Q: What does GGA-PBEsol give for the band of the bend of OH bonded to Ga and Si (one mode per cell) at the reacting site before the step Ga-O-H* + HfCl4 → Ga-O-HfCl3* + HCl (earlier: GaMe3 binds at O-H and loses Me as CH4, then H2O replaces the grafted group's Me with OH, releasing CH4 (twice)) on hydroxylated α-cristobalite SiO2(101) (single silanols, 4.9 OH/nm²) (A_cell = 1.6 nm²) (remark: not checked against measurements; another conformer than in r2SCAN+rVV10; rough, from few k-points)?
A: The IR intensity per cell summed over both in-plane directions is 110 km/mol.

Q: What does optB88-vdW//rev-vdW-DF2 give for the dissociation of adsorbed CH3NCH2 into adsorbed CH3NCH and H on Pt(111) (remark: the same calculation in rev-vdW-DF2 missed its lab check)?
A: The energy barrier for the surface reaction from the adsorbed initial state is 0.65 eV and the transition-state energy relative to the gas-phase reactant is -0.90 eV.

Q: What does r2SCAN+rVV10//rev-vdW-DF2 give for SiH2Cl2 adsorbed on Si-terminated PtSi(011) (axes b < a < c) precovered with 3.8 CH2CHCH2 per nm² (1.58 nm² cell) (remark: the same calculation in rev-vdW-DF2 missed its lab check on clean surfaces)?
A: The E_ads (negative if bound) is -0.44 eV and the change in adsorption energy relative to the clean surface (positive = weaker binding) is -0.04 eV.

Q: What does r2SCAN meta-GGA give for a Ga atom (bonded to 4 O; 2.38 Å from the defect) at interstitial H (charge +1; as a hydroxyl; nearest metals Ga at 2.4 Å, Zn at 2.6 Å, Zn at 2.6 Å, Ga at 2.6 Å and Zn at 2.7 Å) in Ga-Zn-O in the amorphous phase (Ga:Zn at. ratio 1:1) (remark: not checked against measurements; a learned potential made the glass; without the cell's charged background, about 0.2 eV higher per unit of positive charge; with the core hole its sign may differ)?
A: The initial-state chemical shift of the Ga 1s binding energy from its mean in the defect-free film is 0.87 eV and the initial-state Ga 1s core-level binding energy shift relative to the same atom in the defect-free structure is 0.55 eV.

Task: estimate the r2SCAN on r2SCAN+rVV10 geometries result for a surface Cu atom (bonded to H and 9 Cu, and to Si of the adsorbate; level with the adsorbate-free surface's top heavy atom; one of 2 alike) beside intact adsorbed SiH3(NMe2) on clean Cu(111) surface (adsorbed at a surface density of 1.14 × 10¹⁴ per cm²).
Answer: ground-state QTAIM charge of Cu -0.02 e and Bader charge on core-ionised Cu, counting the hole's positive charge 0.49 e

Task: estimate the harmonic transition-state theory on r2SCAN+rVV10//rev-vdW-DF2 result for the reaction CoCp2* → Co(cyclo[CCHCHCHCH])(Cp)* + H* on Co/Si-terminated CoSi(100) precovered with 3.8 I per nm² (lateral cell area: 1.56 nm²) (remark: the same calculation in rev-vdW-DF2 missed its lab check on clean surfaces' barriers; the search may have missed a lower arrangement of the layer; any barrier to entering the layer is left out; the slab's lower magnetic state isn't used; may be too fast, as any rise to the separated fragments isn't counted).
Answer: common logarithm of the reaction probability per surface collision from the gas phase at 300 °C, layer blocking not included 0.0

Q: What does r2SCAN meta-GGA give for substitutional phosphorus on the nitrogen site complexed with the fluorine interstitial in GaN (charge +3, C1 symmetry, local vibrational mode: the highest of 5, mainly a stretch of N-P) (remark: the structure may be metastable in r2SCAN)?
A: The harmonic frequency ω is 854 cm⁻¹ and the harmonic LVM frequency for ¹⁵N instead of ¹⁴N at one nitrogen located 1.71 Å from the defect phosphorus is 834 cm⁻¹.

Q: What does RPBE ΔSCF on r2SCAN+rVV10 geometries give for an F atom (bonded to Ti of the surface) of the adsorbed product of the step WF6 → WF5* + F* on clean TiN(100) surface (adsorbed at a surface density of 0.86 × 10¹⁴ per cm²) (remark: not checked against measurements; the program warned about the relaxation's electronic state; the product may have lower forms)?
A: The F 1s binding energy shift relative to F bonded to W in gas-phase WF6 (work function of the adsorbate-free surface added) is -6.65 eV.

Q: What does RPBE//r2SCAN+rVV10 give for the etch step (*Si)2SnCl2 + Cl2(g) → (*Si)SnCl3 + *SiCl (Cl2 breaking the Sn-Si back bond; once the site has reacted with 1 Cl2; Sn in place of the reacting Si atom) on Si(100)(2×1) with two Cl atoms per dimer (one on each Si) (1.18 nm² slab model) (remark: not checked against measurements; includes the strain of a crowded layer; other bonds change too)?
A: The reaction energy from separated reactants to product is -1.75 eV.

Task: estimate the r2SCAN meta-GGA result for manganese diffusion via vacancies in Ni3Si (space group Pm-3m) (on the Ni sublattice, in a pair with one Ni vacancy) (remark: not checked against measurements; an upper bound; activation energies built on it missed their lab check).
Answer: barrier to long-range 3D migration 1.17 eV and E_saddle,max (solute hops) − E_min (solute–vacancy pair) 0.74 eV

Task: estimate the r2SCAN ΔSCF on r2SCAN+rVV10 geometries result for a Ti atom (in C11H18OTi; bonded to O and 5 C, and to 2 O of the surface) of the adsorbed product of the step O-H* + O-Ti(C5Me5)(OMe)2* → (O)2Ti(C5Me5)(OMe)* + MeOH (earlier: Ti(C5Me5)(OMe)3 binds at O-H and loses OMe as MeOH) on hydroxylated anatase TiO2(001) at a terminal OH coverage of 4.7 nm⁻² (adsorbed at a surface density of 0.78 × 10¹⁴ per cm²) (remark: not checked against measurements; the real surface's full reconstruction is left out; the product may have lower forms; less sure for a transition metal in a compound).
Answer: core-level Ti 2p3/2 binding-energy shift (relative to Ti bonded to 3 O and 5 C in gaseous Ti(C5Me5)(OMe)3) 0.75 eV, initial-state part of the Ti 2p3/2 shift (relative to Ti bonded to 3 O and 5 C in gaseous Ti(C5Me5)(OMe)3) 1.82 eV and final-state (screening) part of the Ti 2p3/2 shift (relative to Ti bonded to 3 O and 5 C in gaseous Ti(C5Me5)(OMe)3) -1.07 eV

Task: estimate the BEEF-vdW on rev-vdW-DF2 geometries result for an ordered monolayer of the alcohol C10H5F17O (R-OH → RO* + ½ H2, R = 1H,1H,2H,2H-perfluorodecyl) on bare Mo(110) (3.58 molecules per nm², 1 per cell) (remark: this kind of calculation missed its lab check; such changes were mostly too negative).
Answer: work function change upon coating 0.34 eV